DFT results

DFT-r2SCAN gives LiK<sub>2</sub>BF<sub>6</sub> (Fm-3m) a calculated band gap of 8.65 eV.